First-principles data

1. BeHg3Te4 (space group I-42m): DFT (r2SCAN) cell volume per atom 32 Å³ per atom
2. Ti10Sn7 (space group P-31m, no. 162), zirconium-on-titanium substitution (Zr(Ti)) (14-fold site), 1/20 substitution: TM density of states N(E) averaged over approximately E_F ± 0.4 eV 0.874 states/eV per atom
3. CsZnAs (space group P-6m2, no. 187), neutral zinc vacancy (V(Zn)), 36-atom supercell, referenced to the pure elements: MACE-MPA-0 (machine-learned potential) ΔE_f 1.5 eV
4. Cd4LaLi (space group Pmma, no. 51): vdW-DF2 calculated VBM–CBM gap 0.0 eV
5. Ba3Pd2PtMn3Ga3 (space group Cm, no. 8): DFT (LDA) (remark: doubtful: it includes the strain energy of another functional's geometry) enthalpy of formation -0.2 eV atom⁻¹
6. MgZn3Si2O8 (space group Imm2, no. 44), neutral zinc vacancy (V(Zn)) (4-fold site), supercell size: 28 atoms: PBEsol+U net μ_spin per cell 2 μB, maximum local spin moment 0.308 μB
7. RhAsP (space group P21/c, no. 14): DFT (r2SCAN) calculated VBM–CBM gap 0.6 eV
8. kesterite-type CZTS, cadmium-on-tin substitution (Cd(Sn)), 1/4 substitution: TM (remark: doubtful: it includes the strain energy of another functional's geometry) energy of substitution 0.7 eV